{"compound": "monoclinic gallium aluminum tin oxide (Ga₂Al₂SnO₈)", "space_group": "C2/m, no. 12", "system": "+2% equibiaxial strain in (001), other strain components zero", "method": "PBEsol", "remark": "doubtful", "hole mass (harmonic mean over directions) [m_e]": 3.089}
{"compound": "tetragonal barium zinc hydride (Ba₂ZnH₆)", "space_group": "I4/mmm, no. 139", "method": "PBEsol", "hole mass (harmonic mean over directions) [m_e]": 0.299}
{"compound": "h-BN", "space_group": "P63/mmc", "system": "-1.5% uniaxial strain along [1-100]", "method": "rVV10", "remark": "doubtful", "hole mass (harmonic mean over directions) [m_e]": 1.150}
{"compound": "monoclinic B₂Nb₂SO₇", "space_group": "Cm, no. 8", "system": "-2% biaxial strain parallel to (010)", "method": "PBEsol", "hole mass (harmonic mean over directions) [m_e]": 1.274, "energy relative to the unstrained cell [meV/atom]": 12.68, "mean in-plane stress, positive in tension [GPa]": -10.09}
{"compound": "monoclinic scandium gallium aluminum nitride (ScGa₃Al₄N₈)", "space_group": "Cm, no. 8", "method": "PBEsol", "remark": "doubtful", "hole mass (harmonic mean over directions) [m_e]": 1.354}
{"compound": "orthorhombic gallium aluminum nitride (GaAl₄N₅)", "space_group": "Imm2, no. 44", "method": "PBEsol", "remark": "doubtful", "hole mass (harmonic mean over directions) [m_e]": 0.900}
{"compound": "monoclinic PbMg₅S₃Se₃", "space_group": "Cm, no. 8", "system": "under an applied pressure of 4 GPa", "method": "MS2", "remark": "doubtful", "hole mass (harmonic mean over directions) [m_e]": 1.298}
{"compound": "monoclinic Ca₄SbB₃O₁₀", "space_group": "Cm, no. 8", "method": "PBE+D4", "remark": "doubtful", "hole mass (harmonic mean over directions) [m_e]": 6.512}
{"compound": "rhombohedral InSbSe₃", "space_group": "R3m, no. 160", "system": "-1.5% biaxial strain parallel to (0001)", "method": "r²SCAN+D3(BJ)", "hole mass (harmonic mean over directions) [m_e]": 0.499, "energy relative to the unstrained cell [meV/atom]": 4.000, "mean in-plane stress, positive in tension [GPa]": -1.653}
{"compound": "tetragonal lanthanum titanium tantalum oxide (LaTi₂TaO₈)", "space_group": "I-4m2, no. 119", "method": "revPBE", "remark": "doubtful", "hole mass (harmonic mean over directions) [m_e]": 1.458}
{"compound": "orthorhombic GeF₂", "space_group": "P2₁2₁2₁, no. 19", "method": "PBE", "hole mass (harmonic mean over directions) [m_e]": 2.455}
{"compound": "W2SSeTe2", "space_group": "P3m1", "system": "at 1 GPa", "method": "rev-vdW-DF2", "hole mass (harmonic mean over directions) [m_e]": 0.941}
{"compound": "Ge3Si13", "space_group": "Cm", "system": "+2% uniaxial strain along [100], other dimensions held", "method": "PBE", "hole mass (harmonic mean over directions) [m_e]": 0.180, "energy relative to the unstrained cell [meV/atom]": 4.673, "uniaxial stress, positive in tension [GPa]": 3.464}
{"compound": "PbZnSb4O12", "space_group": "P-31m", "method": "vdW-DF-C09", "hole mass (harmonic mean over directions) [m_e]": 1.458}
{"compound": "PbSe2O5", "space_group": "P21/c", "system": "-1% uniaxial strain along [010]", "method": "r2SCAN", "hole mass (harmonic mean over directions) [m_e]": 1.530, "energy relative to the unstrained cell [meV/atom]": 0.487, "uniaxial stress, positive in tension [GPa]": -0.741}
{"compound": "tetragonal hafnium tin oxide (HfSnO₄)", "space_group": "I4₁/a, no. 88", "method": "PBEsol", "hole mass (harmonic mean over directions) [m_e]": 2.055}
{"compound": "monoclinic magnesium zinc oxide (MgZn₂O₃)", "space_group": "Cm, no. 8", "method": "PBE", "hole mass (harmonic mean over directions) [m_e]": 0.683}
{"compound": "monoclinic In₄SeS₃", "space_group": "Pm, no. 6", "method": "PBE", "remark": "doubtful: it relaxed to a cell whose proportions differ from the given one's by over 8%", "hole mass (harmonic mean over directions) [m_e]": 0.697}
{"compound": "rhombohedral Cs₂Al₂SO₃", "space_group": "R-3m, no. 166", "system": "+0.75% biaxial strain parallel to (0001)", "method": "LDA", "hole mass (harmonic mean over directions) [m_e]": 1.808}
{"compound": "cadmium lead oxide (CdPbO₂)", "system": "two-dimensional crystal, -1% equibiaxial in-plane strain", "method": "PBEsol", "hole mass (harmonic mean over directions) [m_e]": 0.597, "energy relative to the unstrained cell [meV/atom]": 1.861, "mean in-plane stress, positive in tension [N/m]": -0.622}
{"compound": "α-PbF₂", "space_group": "Pnma, no. 62", "method": "PBE", "hole mass (harmonic mean over directions) [m_e]": 1.752}
{"compound": "Ba2SiN2Cl2", "space_group": "C2/m", "method": "LDA", "remark": "doubtful", "hole mass (harmonic mean over directions) [m_e]": 1.642}
{"compound": "alpha-NaS", "space_group": "P-62m, no. 189", "system": "+2.4% equibiaxial strain in (0001), other strain components zero", "method": "PBE", "hole mass (harmonic mean over directions) [m_e]": 1.106, "energy relative to the unstrained cell [meV/atom]": 4.623, "mean in-plane stress, positive in tension [GPa]": 1.526}
{"compound": "CdZnW2O8", "space_group": "P2", "system": "+1.5% uniaxial strain along [010]", "method": "LDA", "hole mass (harmonic mean over directions) [m_e]": 1.019, "energy relative to the unstrained cell [meV/atom]": 0.867, "uniaxial stress, positive in tension [GPa]": 1.740}